DFT results

r²SCAN+rVV10 gives a neutral vacancy on the Ga sublattice in gallium(II) sulfide (Pnnm) (64-atom cell, S-rich growth conditions) (remark: doubtful: it relaxed to a cell whose proportions differ from the given one's by over 8%) a formation energy of 2.15 eV. Measurements on CaSiO3 (perovskite, Pm-3m) find a bulk modulus of 232 GPa (298 K, isothermal). B3LYP predicts that calcium metasilicate (Cmcm) has a bulk modulus of 200 GPa. rVV10 predicts that As1 Ga9 In15 Se11 Te12 (P31m) (remark: doubtful) has a maximum atom-resolved spin moment of 0.058 μ_B. DFT-LDA predicts that a (100) slab of Ag2 Ga1 Zn8 (C2/m) (6.7-Å-thick slab) (remark: doubtful: it includes the strain energy of another functional's geometry) has a surface formation energy of 1.10 J/m^2. DSH predicts that a neutral vacancy on the Ga sublattice (site 1 of 2) in Al1 Ga3 In4 P8 (Cm) (periodic cell with 32 atoms) (remark: doubtful: the moment doesn't fit the electron count, so bands are partly filled on this k-mesh) has a theoretical largest Eg near the Fermi energy of 0.810 eV, a theoretical HOMO-LUMO energy gap ΔEHL of 0.000 eV, a total magnetic moment per cell of 1.5 μ_B and a maximum atom-resolved spin moment of 0.338 μ_B. PET-OMat-S (machine-learned potential) predicts that Al5 Co4 V1 (P4/mmm) has a heat of formation of -0.52 eV atom⁻¹. DFT (PBEsol) gives a (100) slab of Co1 Ta5 (C2/m) (14.4-Å-thick slab) an electronic DOS in a window of about ±0.2 eV centered on the Fermi energy of 1.071 states/eV per atom. DFT (PBEsol) gives a neutral vacancy on the Cd sublattice (site 3 of 3) in Cd3 Cs1 Li1 O4 (Cm) (periodic cell with 27 atoms) a total magnetic moment per cell of 1.994 μ_B and a maximum atom-resolved spin moment of 0.290 μ_B.